DFT results

PBE0-D3(BJ)/SMD//B3LYP-D4 predicts that the breaking of the silicon–oxygen bond of SiF3–OB(OH)2, a molecular model of borosilicate glass, by solvent water with the aid of H3PO4 (3 additional explicit H₂O, etchant at 1 mol L⁻¹, associative reaction path) (remark: this method missed its lab check; the change with temperature is unreliable) has a log10 of the per-bond transition state theory rate in s⁻¹ at 80 °C in 1 M etchant of 5.2 and a log10 of the per-bond transition state theory rate in s⁻¹ at 160 °C in 1 M etchant of 4.6.
ωB97M-V/C-PCM//B3LYP-D4 gives the aqueous cleavage of the Si-O bond of Si(OH)2(O⁻)-OSiH3 (a cluster model of SiO2 in an alkali) by HF (3 further explicit waters, etchant at 1 mol/L, associative path) (remark: this method missed its lab check; the change with temperature is unreliable) a log10 of the per-bond transition state theory rate in s⁻¹ at 80 °C in 1 M etchant of 5.7.
LC-ωPBE-D3(BJ)/SMD//B3LYP-D4 predicts that the reaction of H3O⁺(aq) with the SiO2 model cluster Si(OSiH3)2Cl-OSiH3 that hydrolyzes the Si–O bond (3 additional explicit H₂O, etchant at 1 mol L⁻¹, associative reaction path) (remark: this method missed its lab check; the change with temperature is unreliable; a lower path may exist; probably too high, as the hydronium must stay beside the bond) has a log10 of the per-bond transition state theory rate in s⁻¹ at 80 °C in 1 M etchant of -5.9 and a log10 of the per-bond transition state theory rate in s⁻¹ at 160 °C in 1 M etchant of -4.3.
PBE0-D3(BJ)/SMD//B3LYP-D4 gives the aqueous cleavage of the Sb-O bond of Sb(OH)2-OSb(OH)2 (a cluster model of the native oxide of a III-V compound of Sb) by H2O2 (keeping its O-O bond) (3 further explicit waters, etchant at 1 mol/L, associative path) (remark: this method missed its lab check; the change with temperature is unreliable) a log10 of the per-bond transition state theory rate in s⁻¹ at 80 °C in 1 M etchant of 2.0.
DLPNO-CCSD(T)/CBS//B3LYP-D4 plus ωB97M-V/SMD solvation predicts that the aqueous oxidation of the Si-Si bond of Si(OH)3-SiH3 (a cluster model of silicon) by H2O2 (3 further explicit waters, etchant at 1 mol/L, multistep oxidation) (remark: this method missed its lab check; the change with temperature is unreliable) has a log10 of the per-bond transition state theory rate in s⁻¹ at 80 °C in 1 M etchant of -3.7.
LC-ωPBE-D3(BJ)/SMD//B3LYP-D4 predicts that the aqueous cleavage of the Si-O bond of SiF3-OSi(OSiH3)3 (a cluster model of SiO2) by water (3 further explicit waters, in pure water, associative path) (remark: this method missed its lab check; the change with temperature is unreliable) has a log10(k_Eyring/s⁻¹) per bond at 80 °C in pure water of 6.6 and a log10(k_Eyring/s⁻¹) per bond at 160 °C in pure water of 6.0.
ωB97M-V/C-PCM//B3LYP-D4 gives the aqueous oxidation of the In-P bond of In(OH)2(H2O)-PH2 (a cluster model of InP) by HO2⁻ (3 further explicit waters, etchant at 1 mol/L, multistep oxidation) (remark: this method missed its lab check; the change with temperature is unreliable; B3LYP-D4 and ωB97M-V disagree, so the saddle may be misplaced; probably too high, as this functional overestimates saddles with a long O-O bond; the metal has fewer neighbors than in many solids, so may react far more easily than its film; the metal may hold too few waters; ωB97M-V's barriers on metals are below measured ones) a log10 of the per-bond transition state theory rate in s⁻¹ at 80 °C in 1 M etchant of -4.6.
PBE0-D3(BJ)/SMD//B3LYP-D4 predicts that aqueous Si–Br bond breaking by H2O with HF as promoter in SiH2(SiH3)–Br (cluster model for Si following halogen-based etching) (3 additional explicit H₂O, etchant at 1 mol L⁻¹, associative reaction path) (remark: this method missed its lab check; the change with temperature is unreliable; rough, as its top isn't a saddle) has a log10 of the per-bond transition state theory rate in s⁻¹ at 80 °C in 1 M etchant of 6.8.
PBE0-D3(BJ)/SMD//B3LYP-D4 gives the aqueous cleavage of the In-O bond of In(OH)2(H2O)-OSn(OH)3 (a cluster model of an oxide of In, Ga, Zn or Sn, such as IGZO or ITO) by OH⁻ (hydrolysis reaction, 3 additional explicit waters, etchant concentration 1 mol/L) (remark: this method missed its lab check; the change with temperature is unreliable; the metal has fewer neighbors than in many solids, so may react far more easily than its film; the metal may hold too few waters; ωB97M-V's barriers on metals are below measured ones; forms with a further bridge, which can be much lower, were left out) a log10 of the per-bond transition state theory rate in s⁻¹ at 80 °C in 1 M etchant of 7.6.
DLPNO-CCSD(T)/CBS//B3LYP-D4 plus ωB97M-V/SMD solvation gives the aqueous reaction Si(NHSiH3)2(NH2)-NH2 + F⁻ (Si–N cleavage, SiN_x cluster model) (3 additional explicit H₂O, etchant at 1 mol L⁻¹, associative reaction path) (remark: this method missed its lab check; the change with temperature is unreliable; ωB97M-V's Si-N barriers are far below those from measured etch rates) a log10 of the per-bond transition state theory rate in s⁻¹ at 80 °C in 1 M etchant of 1.5.
LC-ωPBE-D3(BJ)/SMD//B3LYP-D4 gives the aqueous-phase reaction of HF with the cyclic silicon nitride cluster Si(NH2)2NH(SiH2NH)2 that breaks the Si–N bond of Si(NH2)2-NH (3 additional explicit H₂O, etchant at 1 mol L⁻¹, associative reaction path) (remark: this method missed its lab check; the change with temperature is unreliable; probably overstates the barrier, as another protonated group would leave first; ωB97M-V's Si-N barriers are far below those from measured etch rates) a log10 of the per-bond transition state theory rate in s⁻¹ at 80 °C in 1 M etchant of 6.9.
LC-ωPBE-D3(BJ)/SMD//B3LYP-D4 predicts that the reaction of H3O⁺(aq) with the GaSb model cluster Ga(OH)2(H2O)-SbH2 that hydrolyzes the Ga–Sb bond (hydrolysis reaction, 3 additional explicit waters, etchant concentration 1 mol/L) (remark: this method missed its lab check; the change with temperature is unreliable; the metal has fewer neighbors than in many solids, so may react far more easily than its film; the metal may hold too few waters; ωB97M-V's barriers on metals are below measured ones) has a log10 of the per-bond transition state theory rate in s⁻¹ at 80 °C in 1 M etchant of 1.1 and a log10 of the per-bond transition state theory rate in s⁻¹ at 160 °C in 1 M etchant of 1.3.